crystal; symmetry; system; functional; principal ¹⁴N hyperfine value (smallest in size) [MHz]; principal ¹⁴N hyperfine value (middle in size) [MHz]; principal ¹⁴N hyperfine value (largest in size) [MHz]; core-polarization part of the isotropic ¹⁴N hyperfine coupling [MHz]
β-Si3N4; P63/m; Pd on Si's site, charge +1, spin 1/2, about Cs symmetry, nucleus: N with 2 Si at 1.75 Å and 1 Pd at 1.98 Å, 1.98 Å from the atom with the most spin; hybrid DFT (HSE06); -4.42; -7.76; 19.7; -7.27
wurtzite GaN; P63mc; Os on Ga's site, charge +3, spin 1, about C3v symmetry, nucleus: N with 1 Os at 1.86 Å and 3 Ga at 2.07 to 2.09 Å, 1.86 Å from the atom with the most spin, mean of 3 alike; hybrid DFT (HSE06); 1.96; 3.24; -3.94; -3.05
wurtzite AlN; P63mc; Sr_Al center, charge +1, spin 1, about Cs symmetry, nucleus: N with 3 Al at 1.90 to 1.94 Å and 1 Sr at 2.30 Å, with the most spin, mean of 2 alike; hybrid DFT (HSE06); -5.69; -5.94; 48.7; -18.2
h-BN; -; Si_B-C_B, at the measured lattice, charge +1, spin 1/2, about C1 symmetry, nucleus: N with 3 B at 1.45 Å, 3.0 Å from the atom with the most spin; hybrid DFT (HSE06); 11.8; 11.8; 24.8; -3.89